First-principles data

Zn$_{4}$S$_{2}$TeSe in P$\bar{4}$m2, 3 + 3 superlattice
functional: PBEsol
density: 5.028 g/cm³
mean distance to the nearest neighbour: 2.392 Å
lattice constant a: 3.975 Å
lattice constant c: 33.38 Å
mean distance from Se to its 4 nearest neighbours: 2.434 Å
mean distance from Te to its 4 nearest neighbours: 2.569 Å

Li$_{4}$TiS$_{4}$ in I$\bar{4}$2m
functional: r²SCANh
calculated band gap: 3.4 eV

In$_{2}$IBr in Amm2, 3 + 3 superlattice
functional: PBEsol
mean distance from Br to its 5 nearest neighbours: 3.181 Å

CoO2, sheet, two layers, turned 180°, O over O
functional: LDA
density of states within about 0.2 eV of the Fermi level: 0.876 states/eV per atom
spin polarisation near the Fermi level: -50.51 %
largest spin moment on one atom: 0.614 μB

Tl2O, sheet, two layers, parallel, Tl over Tl
functional: PBEsol
binding energy of the two layers: 0.059 J/m²

indium monotelluride (InTe), two-dimensional structure
functional: r²SCAN+rVV10
ionization potential: 5.7 eV

arsenic sulfoiodide (AsSI) in Pnma
functional: PBE+D3(BJ)
formation energy: -0.4 eV per atom

niobium disulphide (NbS$_{2}$), two-dimensional structure
functional: PBE
work function: 6.2 eV

Hf$_{2}$SiGeO$_{8}$ in Cmmm, 1 + 1 superlattice
functional: SevenNet-l3i5 (machine-learned potential)
bulk modulus: 224 GPa

YInCl2, sheet
functional: PET-OMat-S (machine-learned potential)
remark: doubtful: it includes the strain energy of another functional's geometry
formation energy: -1.3 eV per atom

LaScNb$_{2}$O$_{8}$ in I$\bar{4}$
functional: SevenNet-l3i5 (machine-learned potential)
volume: 13 Å³ per atom

TaNbAsP in Imm2, 1 + 1 superlattice
functional: PBE+SOC
calculated band gap: 0.0 eV